First-principles data

| Formula | Symmetry | Method | Result |
|---|---|---|---|
| La-Pd-In compound La4Pd2In5 | P2/m, no. 10 | DFT-r2SCAN | volume 28 Å³/atom |
| tin phosphide SnP2 | Cmmm, no. 65 | DFT-r2SCAN | electrons per atom (filled shells, Sn 5s) 1.6; band centre from the Fermi level (filled shells, Sn 5s) -6.86 eV; electrons per atom (filled shells, Sn 5p) 2.2; band centre from the Fermi level (filled shells, Sn 5p) -3.63 eV; electrons per atom (filled shells, P 3p) 3.4; band centre from the Fermi level (filled shells, P 3p) -4.58 eV |
| Y-Ag-Zn compound YAg5Zn7 | Imm2, no. 44 | DFT-r2SCAN | states at the Fermi level per eV per atom of its element (Y 4d) 1.70; states at the Fermi level per eV per atom of its element (Ag 4d) 0.056; states at the Fermi level per eV per atom of its element (Zn 3d) 0.007 |
| lithium mercury chloride Li2HgCl4 | P-42m, no. 111 | r2SCAN+rVV10 | mean Bader basin volume (Li) 3.6 Å³; mean Bader basin volume (Hg) 24.7 Å³; mean Bader basin volume (Cl) 33.7 Å³ |